* LaInGeS4 in P2_1: r2SCAN r2SCAN gap without the coupling 1.74 eV